DFT results

* cubic Xe(100)/orthorhombic BaCeO3(010): r2SCAN+rVV10 with HSE06 band edges valence band offset (Xe relative to BaCeO3) -2.75 eV, conduction band offset (Xe relative to BaCeO3) 0.323 eV
* GaAs0.5Sb0.5/In0.0625Al0.9375As on InP(001): HSE06 + spin-orbit coupling conduction band offset (In0.0625Al0.9375As relative to GaAs0.5Sb0.5) 0.152 eV, valence band offset (GaAs0.5Sb0.5 relative to In0.0625Al0.9375As) 0.767 eV, computed band gap of GaAs0.5Sb0.5 0.741 eV, computed band gap of In0.0625Al0.9375As 1.66 eV